DFT results

| Compound | Case | Theory | Mean length of the stretching bonds [Å] |
|---|---|---|---|
| clean Mo(110) surface | band of the symmetric Mo-C stretch of CH3 bonded to three Mo (mixed with the rock of CH3 bonded to three Mo; one mode per cell) at the reacting site before the step Me* → CH2* + H* (earlier: Me is adsorbed alone), cell area 1.1 nm² | GGA-PBEsol | 2.304 |